Calculated properties

Compound & Space group & Method & Remark & Directional harmonic mean hole mass ⟨1/m$_{h}$*⟩⁻¹ [m0] \\
\hline
InAsNi2O6 & R3 & PBE & doubtful & 2.715 \\
AlGaIn2P4 & I-4, #82 & revTPSS & - & 0.231 \\